Calculated properties

Task: estimate the DFT-LDA result for a neutral Ni antisite on the Sn site (NiSn) (site 1 of 2) in rhombohedral HfNi2Sn2Zr (R3m) (24-atom cell).
Answer: average nearest-neighbor outward relaxation at the defect site -0.014 angstrom and maximum atomic displacement in the host lattice 0.056 angstrom

Task: estimate the r2SCAN meta-GGA result for a neutral O vacancy defect (VO) (next to 2 Ge and 1 Sn) in orthorhombic Ge2O8SiSn (Cmmm) (24-atom cell).
Answer: average nearest-neighbor outward relaxation at the defect site -0.174 angstrom and maximum atomic displacement in the host lattice 0.684 angstrom

Q: What does GGA-PBE give for a neutral Ge-on-Ti antisite in TiReGe (P31m) (27-atom cell)?
A: The average nearest-neighbor outward relaxation at the defect site is -0.005 angstrom and the maximum atomic displacement in the host lattice is 0.153 angstrom.

Q: What does GGA-PBEsol give for a neutral Cr vacancy defect (VCr) in tetragonal manganese chromite (MnCr2O4) (I4_1md) (28-atom cell)?
A: The average nearest-neighbor outward relaxation at the defect site is 0.197 angstrom and the maximum atomic displacement in the host lattice is 0.258 angstrom.

Task: estimate the GGA-PBEsol result for a neutral Hf vacancy defect (VHf) in tetragonal CoHfNiSi2 (I-4m2) (25-atom cell).
Answer: average nearest-neighbor outward relaxation at the defect site -0.002 angstrom and maximum atomic displacement in the host lattice 0.076 angstrom

Q: What does GGA-PBEsol give for a neutral Ta vacancy defect (VTa) in orthorhombic Al12NbTa2W (Pmmm) (32-atom cell)?
A: The average nearest-neighbor outward relaxation at the defect site is -0.038 angstrom and the maximum atomic displacement in the host lattice is 0.157 angstrom.

Task: estimate the GGA-PBE result for a neutral W antisite on the Nb site (WNb) in tetragonal NbW2 (I4/mmm) (under -1.6% of biaxial strain in the (001) plane, 27-atom cell).
Answer: average nearest-neighbor outward relaxation at the defect site -0.016 angstrom and maximum atomic displacement in the host lattice 0.016 angstrom

Q: What does PBE+D3(BJ) give for a neutral Se vacancy (site 3 of 4) in delta-GaSe (P63mc) (48-atom cell)?
A: The average nearest-neighbor outward relaxation at the defect site is -0.381 angstrom and the maximum atomic displacement in the host lattice is 0.381 angstrom.